Simulation summary

With HSE, we obtain for O_i near the SiO<sub>2</sub>/4H-SiC(1-100) interface (bonded to 1 C + 1 Si at q = 0 and to 4 Si at q = -2, 4H-SiC, 5.5 Å from interface 2) (remark: one site in one model; a metastable level; its depth differs with its charge; this method missed its lab check) a transition level above valence band of 4H-SiC (-1/-2) of 1.61 eV, a transition level below conduction band of 4H-SiC (-1/-2) of 1.52 eV, a transition level above valence band of amorphous SiO2 (-1/-2) of 4.10 eV and a transition level below conduction band of amorphous SiO2 (-1/-2) of 3.37 eV.
With HISS, we obtain for C_Si near the 4H-SiC(0001)/Al<sub>2</sub>O<sub>3</sub> interface (Si-face 4H-SiC (0001) with Al<sub>2</sub>O<sub>3</sub>, interface 1, site 1.0 Å inside the 4H-SiC bonded to 3 C atoms and 1 O atoms) (remark: one site in one model; includes a wider rearrangement of the stack; not converged with the cell's size; an unsure charge correction; the same calculation in HSE06 missed its lab check) a transition level above valence band of 4H-SiC (0/-2) of 2.99 eV.